| Formula | Symmetry | System | Theory | Remark | Result | experiment |
|---|---|---|---|---|---|---|
| CdInSbSe | R3m | - | r²SCAN | - | formation energy -0.47 eV per atom | - |
| BeCdO₂ (beryllium cadmium oxide) | I-42d | - | TPSSh | - | calculated band-gap energy 2.29 eV | - |
| Cu6SnGe | P-6m2 | - | SevenNet-0 (machine-learned potential) | - | bulk modulus B 116 GPa | - |
| KNaCu₂Br₄ (potassium sodium copper bromide) | I222 | - | GW (G0W0@r2SCAN) | - | calculated band-gap energy 3.73 eV | - |
| CuGaBr₄ (copper gallium bromide) | C2 | - | r2SCAN+D4 | - | calculated band-gap energy 2.14 eV | - |
| TaNb₂Au₃ intermetallic | P4/mmm | - | HISS | - | calculated band-gap energy 0.00 eV | - |
| SrLaPt₂Sb₂ (strontium lanthanum platinum antimonide) | P-3m1 | - | PBEsol | - | formation energy -1.06 eV per atom | - |
| Nb₃WS₈ (niobium tungsten sulfide) | C2/m | - | vdW-DF3-opt2 | - | formation energy -1.08 eV per atom | - |
| Ni₂AuCd intermetallic | P4/mmm | +1% uniaxial strain parallel to [100] | r²SCAN | without LO-TO splitting | maximum zone-center phonon frequency (no LO-TO splitting) 223 cm-1 | - |
| Ba2Sr2InGa3Al4 | I4mm | +4.5% shear strain between [110] and [001] | r²SCAN | - | density of electronic states g(E) within roughly 0.4 eV on either side of the Fermi level 0.290 states/eV per atom; elastic strain energy 4.483 meV atom⁻¹; σ_shear 1.155 GPa | - |
| GeTiO₄ | Cc | biaxially strained by +1% in the (100) plane | GW (G0W0@r2SCAN) | doubtful: the step to a band edge, which was taken from another method's bands, may not hold here | calculated band-gap energy 7.00 eV | - |
| MoGeSi | P4/mmm | - | PBEsol | - | formation energy -0.40 eV per atom | - |
| NbRh intermetallic | P4/mmm | strained +2.4% in shear between [100] and [001] | LDA | - | density of electronic states g(E) within roughly 0.2 eV on either side of the Fermi level 0.832 states/eV per atom; average band velocity magnitude at EF 5.985 10⁵ m/s | - |
| LaNiPtGa intermetallic | R3m | - | HSE06 | - | calculated band-gap energy 0.00 eV | - |
| Nb₅Mo intermetallic | Cmmm | - | PBEsol | - | density of electronic states g(E) within roughly 0.2 eV on either side of the Fermi level 1.231 states/eV per atom | - |
| HfSn2O6 | P-31m | - | vdW-DF3-opt1 | without LO-TO splitting | maximum zone-center phonon frequency (no LO-TO splitting) 707 cm-1 | - |
| V5Mo | P-3m1 | +2.4% biaxial strain in the (0001) plane | HISS | doubtful: it relaxed to a cell whose proportions differ from the given one's by over 8% | mean atomic volume 13.5 Å³/atom | - |
| Hg₃SnSeTe₃ | P4/mmm | - | PBEsol | - | mean atomic volume 27.0 Å³/atom | - |
| Al₃NP₂ | P-4m2 | - | PBEsol | without LO-TO splitting | maximum zone-center phonon frequency (no LO-TO splitting) 571 cm-1 | - |
| In₂S₃ (indium sulfide) | R-3c | - | DD-r2SCANH | - | calculated minimum vertical band gap 2.011 eV | In2S3 (β, tetragonal, spinel type, I41/amd): smallest direct gap = 2.03 eV |
| Ta₂CdC (tantalum cadmium carbide) | P6₃/mmc | - | r²SCAN | - | phonon-limited in-plane resistivity ρab at room temperature 45.31 micro-ohm cm; phonon-limited resistivity along the c axis at room temperature 35.59 micro-ohm cm; electron-phonon coupling constant λ 0.235; electron mean free path at room temperature 9.477 nm | - |
| Mg₃BAsO₃ | P6₃/mmc | - | r²SCAN | - | min. optical phonon freq. at Γ (imag. as negative) -255.8 cm-1; mean high-frequency relative permittivity 5.923; directionally averaged long-wavelength refractive index 2.434 | - |
| PbZnSnS3 | P3m1 | - | PBEsol | - | ρ_calc 6.225 g/cm³; mean NN distance 2.687 Å; length of lattice vector a 3.905 Å; c 9.848 Å; ⟨dNN⟩ (Zn site, 6-fold coordination) 2.619 Å | - |
| Heusler NbRu₂Al | - | - | PBEsol | - | min. optical phonon freq. at Γ (imag. as negative) 202.0 cm-1 | - |